Calculated properties

* strontium orthostannate in P4_2/ncm, +1% [001] uniaxial strain: rigid-ion Morse (force field) (remark: doubtful) ΔE vs. the undeformed cell 0.762 meV per atom, uniaxial tensile stress (negative in compression) 1.616 GPa
* Co4FeNi12Pt in P-1, -2% [100] uniaxial strain: EAM (force field) ΔE vs. the undeformed cell 2.802 meV per atom, uniaxial tensile stress (negative in compression) -3.987 GPa